DFT results

Crystal	Symmetry	Case	Method	Surface energy [J/m2]
Cu2CdSiSe3S	#8	(11-2) facet	r2SCAN meta-GGA	0.45
Cu13Si2	P-1	(11-2) surface	r²SCAN+rVV10	1.71
Fe5Co3	#229	(110) facet	r2SCAN meta-GGA	2.71
Mg5Se4S	#36	(110) facet	r2SCAN meta-GGA	0.54